According to rev-vdW-DF2, Ti(HF)NF3 adsorbed on N/Ti-terminated TiN(100) (remark: some starts fell apart, so it may be short-lived) has a shortest bond from adsorbate Ti to surface N of 2.02 Å, a shortest bond from adsorbate Ti to surface Ti of 2.77 Å, a shortest bond from adsorbate F to surface Ti of 2.06 Å, a shortest bond from adsorbate N to surface Ti of 1.86 Å, a longest Ti-F bond length within the adsorbate of 2.41 Å and a F-H bond length within the adsorbate of 1.01 Å.